First-principles data

At the r²SCAN+rVV10 level, polar orthorhombic (Pca21) Hf0.5Zr0.5O2 with Ca on 3.12% of the cation sites and compensating vacancies on 1.56% of the O sites ((001) film at 0% biaxial strain, one quasi-random Zr16Hf15CaO63 cell) shows a density of 7.988 g/cm³ and an effective polar phonon frequency of 304 cm-1. According to r²SCAN+rVV10, wurtzite AlN with Ga on 66.7% of the cation sites (stress-free, one quasi-random Ga32Al16N48 cell) has a density of 5.248 g/cm³, an effective polar phonon frequency (perpendicular to c) of 595 cm-1 and an effective polar phonon frequency (along c) of 564 cm-1. At the r²SCAN+rVV10 level, Ti-substituted Hf$_{0.5}$Zr$_{0.5}$O$_2$ (monoclinic, P21/c) with a Ti cation fraction of 12.5% (clamped to the polar phase's (001) plane at 0% biaxial strain, in its own lowest orientation, one quasi-random Hf14Zr14Ti4O64 cell) shows a density of 7.670 g/cm³ and an effective polar phonon frequency of 334 cm-1. At the r²SCAN+rVV10 level, Hf$_{0.5}$Zr$_{0.5}$O$_2$, tetragonal, S.G. P42/nmc, 12.5% of cation sites occupied by Ti (stress-free, one quasi-random Hf14Zr14Ti4O64 cell) (remark: the tetragonal cell is distorted, and is tetragonal only on average) shows a density of 7.788 g/cm³ and an effective polar phonon frequency of 181 cm-1. At the PBEsol level, oxygen atoms inserted at random interstitial positions in Ni$_2$Si (space group Pnma, No. 62) (12.0 per 100 lattice sites) (remark: a cell changed shape, which a film might not allow; not fully relaxed) shows a density of 7.12 g/cm³ and a volume change from the perfect crystal with as many sites (uncertain by 0.5 points or more) of 10.6 %. According to r²SCAN+rVV10, polar o-phase (Pca21) Hf$_{0.5}$Zr$_{0.5}$O$_2$ containing uncompensated O vacancies at a site concentration of 3.12% ((111) film at 0% biaxial strain, one quasi-random Hf16Zr16O62 cell) has a density of 8.254 g/cm³ and an effective polar phonon frequency of 315 cm-1. At the PBEsol level, antisite mixing between the sublattices of Al$_3$Li (space group Pm$\bar{3}$m, No. 221) (long-range order parameter 0.00, where 1 is ordered and 0 random) shows a density of 2.25 g/cm³ and a volume change from the perfect crystal with as many sites (uncertain by 0.5 points or more) of 1.4 %. According to r²SCAN+rVV10, polar orthorhombic (Pca21) ZrO2 with Al on 6.25% of the cation sites and W on 3.12% of the cation sites (stress-free, one quasi-random Zr29Al2WO64 cell) has a density of 6.006 g/cm³ and an effective polar phonon frequency of 284 cm-1. At the PBEsol level, random vacancies on the Ca sublattice of CaSi$_2$ (space group R$\bar{3}$m, No. 166) (6.1 per 100 lattice sites, or 18% of the Ca sites) shows a density of 2.32 g/cm³ and a volume change from the perfect crystal with as many sites (uncertain by 0.5 points or more) of -0.6 %. According to r²SCAN+rVV10, polar Pca2₁ Hf$_{0.5}$Zr$_{0.5}$O$_2$ containing Sc on 12.5% of cation sites together with compensating O-site vacancies on 3.12% of O sites ((001) film at -2% biaxial strain, one quasi-random Hf14Zr14Sc4O62 cell) (remark: the polar phase is strongly distorted) has a density of 7.903 g/cm³ and an effective polar phonon frequency of 277 cm-1. According to PBEsol, randomly distributed Al_Co substitutional defects in CoAl (space group Pm$\bar{3}$m, No. 221) (2.8 per 100 lattice sites, or 6% of the Co sites) has a density of 6.10 g/cm³ and a volume change from the perfect crystal with as many sites (uncertain by 0.5 points or more) of 2.0 %. According to r2SCAN, non-crystalline Ru$_{70}$Ta$_{30}$ (without spin) (remark: not checked against measurements; a learned potential made the glass) has a density of 13.65 g/cm³ and a density of states at the Fermi level of 0.82 states/(eV atom). At the r²SCAN+rVV10 level, monoclinic Hf$_{0.5}$Zr$_{0.5}$O$_2$ of space group P21/c doped with Al (6.25% of cation sites) and Sc (6.25% of cation sites), compensated by vacancies on 3.12% of O sites (stress-free, one quasi-random Hf14Zr14Al2Sc2O62 cell) shows a density of 7.471 g/cm³ and an effective polar phonon frequency of 346 cm-1. According to PBEsol, randomly distributed Si_Ta substitutional defects in TaC (space group Fm$\bar{3}$m, No. 225) (5.8 per 100 lattice sites, or 12% of the Ta sites) has a density of 13.5 g/cm³ and a volume change from the perfect crystal with as many sites (uncertain by 0.5 points or more) of -1.9 %. According to r²SCAN+rVV10, wurtzite-type GaN with calcium substituted on 33.3% and niobium on 16.7% of the cation sites (stress-free, one quasi-random Ga24Ca16Nb8N48 cell) has a density of 4.672 g/cm³, an effective polar phonon frequency (perpendicular to c) of 413 cm-1 and an effective polar phonon frequency (along c) of 385 cm-1. According to r²SCAN+rVV10, wurtzite GaN with Mg on 16.7% of the cation sites and Hf on 16.7% of the cation sites ((0001) film at -2% biaxial strain, one quasi-random Ga32Mg8Hf8N48 cell) has a density of 6.613 g/cm³, an effective polar phonon frequency (perpendicular to c) of 552 cm-1 and an effective polar phonon frequency (along c) of 506 cm-1.